BaPdAg (space group P-6m2), Pt substituting for Ag, 1 in 12 / DFT-PBEsol / electronic DOS in a window of about ±0.4 eV centered on the Fermi energy: 0.378 states/eV per atom
Mn3ZnC2 (space group P63/mmc, no. 194) / DFT-r2SCAN / electronic DOS in a window of about ±0.4 eV centered on the Fermi energy: 0.421 states/eV per atom / spin polarization around the Fermi energy: -27.53 % / largest local magnetic moment (spin contribution): 2.713 Bohr magnetons
CuAl7 (space group P1, no. 1), neutral copper vacancy (VCu), 32-atom cell / DFT-HSE06 / electronic DOS in a window of about ±0.4 eV centered on the Fermi energy: 0.307 states/eV per atom
La2AuAl7 (space group P4mm) / HSEsol / electronic DOS in a window of about ±0.4 eV centered on the Fermi energy: 0.301 states/eV per atom
TaIrSi (space group Pnma, no. 62) / DFT-HSE06 / electronic DOS in a window of about ±0.4 eV centered on the Fermi energy: 0.175 states/eV per atom
TiTaC2 (space group R-3m, no. 166), tantalum-site manganese (MnTa) (site 1 of 2), 8.33% Mn / DFT-PBEsol / electronic DOS in a window of about ±0.4 eV centered on the Fermi energy: 0.296 states/eV per atom / spin polarization around the Fermi energy: 0.01 % / total spin magnetic moment of the cell: 2.091 Bohr magnetons / largest local magnetic moment (spin contribution): 2.074 Bohr magnetons
HfPd6Ag (space group P4/mmm, no. 123), silver-site magnesium (MgAg), 1 in 4 / DFT-r2SCAN / electronic DOS in a window of about ±0.4 eV centered on the Fermi energy: 0.713 states/eV per atom
TaW3Mo2 (space group P4/mmm, no. 123), tungsten-site bismuth (BiW) (next to 4 Mo and 4 W), 1 in 12 / DFT-r2SCAN / electronic DOS in a window of about ±0.4 eV centered on the Fermi energy: 0.530 states/eV per atom
CoAg2Al2 (space group I4mm, no. 107) / PBEsol+SOC / electronic DOS in a window of about ±0.4 eV centered on the Fermi energy: 0.523 states/eV per atom / largest local magnetic moment (spin contribution): 0.553 Bohr magnetons / maximum on-site orbital magnetic moment (absolute value): 0.025 Bohr magnetons
MgYPd5P2 (space group P4/mmm, no. 123), neutral magnesium vacancy (VMg), 36-atom cell / DFT-r2SCAN / electronic DOS in a window of about ±0.4 eV centered on the Fermi energy: 0.251 states/eV per atom
Pd9GaSn2 (space group P4/mmm), Zn substituting for Pd (site 4 of 4), 11.1% Zn / HISS / electronic DOS in a window of about ±0.4 eV centered on the Fermi energy: 0.213 states/eV per atom
orthorhombic platinum silicide, platinum-site rhenium (RePt), 1 in 16 / DFT-r2SCAN / electronic DOS in a window of about ±0.4 eV centered on the Fermi energy: 0.231 states/eV per atom